DFT results

r²SCAN + Landauer transport predicts that Mn at the Σ5 [001] symmetric tilt grain boundary with (310) boundary plane in fcc Ir (substituting for Ir, 4.28 solute atoms per nm²) (remark: this method missed its lab check on pure metals' clean boundaries; the solute changed the boundary's structure; what a magnetic solute adds depends strongly on the functional; may not be converged) has a spin-up specific resistance of 1.65 fΩ m² and a RA_↓ of 1.46 fΩ m².
LDA + Landauer transport predicts that (101)-twinned MnP-type NiSi with Si replaced by Co at the twin boundary (1.98 solute atoms per nm²) (remark: the same calculation in r2SCAN missed its lab check on pure metals' clean boundaries; a lower structure may exist; what a magnetic solute adds depends strongly on the functional; may not be converged) has a spin-up specific resistance of 5.21 fΩ m² and a RA_↓ of 5.69 fΩ m².
r²SCAN + Landauer transport predicts that Mn substituting for Ni at the Σ7 (321)[-111] symmetric tilt grain boundary in CsCl-type NiAl (1.09 solute atoms per nm²) (remark: this method missed its lab check on pure metals' clean boundaries; what a magnetic solute adds depends strongly on the functional; may not be converged) has a spin-up specific resistance of 1.44 fΩ m² and a RA_↓ of 1.78 fΩ m².